DFT results

We ran DFT-PBEsol on a sheet of Sb4SSe5 and found that its conduction band minimum below the vacuum level is 4.93 eV.
When neutral antisite nitrogen on the carbon sublattice in Zr3CN2 in No. 164 (36-atom simulation cell, with respect to the elemental phases) is calculated with PET-MAD-S 1.6 (machine-learned potential), the formation energy E_f is -1.73 eV.